Simulation summary

Formula  Space group  Theory  Root-mean-square displacement of Pd along one axis at 298 K [Å]  Root-mean-square displacement of Ge along one axis at 298 K [Å]  Root-mean-square displacement of Se along one axis at 298 K [Å]
PdGeSe3  #12  r2SCAN+rVV10  0.111  0.116  0.120